First-principles data

At the DFT (r2SCAN) level, tetragonal GeO2 shows a calculated density of 6.22 g/cm^3, an energy relative to competing phases of -472 meV atom⁻¹ and a cohesive energy of 5.00 eV per atom. As measured, it has a density of 6.239 g/cm³ (tetragonal, 298 K) and a cohesive energy of 340.9 kcal/mol (rutile).